Formula  Space group  System  Theory  Electron affinity (EA) [eV]
orthorhombic SrN6  #70  (010)-oriented surface, 14.4 Å film  TPSS  1.93
hexagonal Ca2NCl  #194  (11-20)-oriented surface, 9.0 Å film  r2SCAN  1.53